Cs2CuMnCl6 (space group I4/mmm), (100) surface, 10.8 Å film; HSE06 hybrid DFT; magnetic moment per atom 0.4 Bohr magnetons per atom
CoPd4Al5 (space group P4/mmm), (101) surface, 8.7 Å film; HSE06 hybrid DFT; magnetic moment per atom 0.1 Bohr magnetons per atom
manganese silver aluminum sulfide Mn2Ag2AlS6, (010) thin film, ~10 Å thick, indexed on the ordered crystal's axes, outermost S replaced by Se; HSE06 hybrid DFT; magnetic moment per atom 0.5 Bohr magnetons per atom
Fe3Ru5Co2Ni4 intermetallic (space group Amm2); BEEF-vdW; magnetic moment per atom 0.7 Bohr magnetons per atom